Simulation summary

Compound, Space group, System, Functional, "Single-atom (Einstein) wavenumber (stiffest axis, with all other atoms held) [cm-1]", "Single-atom (Einstein) wavenumber (middle axis, with all other atoms held) [cm-1]", "Single-atom (Einstein) wavenumber (softest axis, with all other atoms held) [cm-1]"
zinc-blende CdTe, F-43m, "vacancy of Cd next to interstitial H, charge -1, C3v symmetry, atom: the defect's H, with 1 Te as neighbours", r²SCAN, 2051, 376, 374